First-principles data

Crystal	Symmetry	Case	Method	Mean density of states in a window of roughly ±0.4 eV centred on EF [states/eV per atom]
Pd2Si	P31m	-	TM	0.223
Zr3Ti3SiAs2	P31m	Bi substituting for As, 1 in 6	r2SCAN	0.543
Ta3Ru4Al	P4/mmm, tetragonal	Ge_Al defect, substituted fraction x = 1/4	MS-PBEl	0.542
SrRhGe2Si	I4mm	neutral Rh interstitial, 25-atom cell	PBEsol	0.402
ScRuGa5	P4/mmm, tetragonal	Lu_Sc defect, substituted fraction x = 1/4	r²SCAN+SOC	0.344
YB4	P4/mbm, tetragonal	Br_B defect (site 2 of 3), with 3.12% bromine	MS-PBEl	0.154
MgCu5Ga2	P4/mmm, tetragonal	neutral O_i defect, 32-atom simulation cell	r²SCAN+D3(BJ)	0.249
CaMgIn	I4/mmm	-	LDA	0.619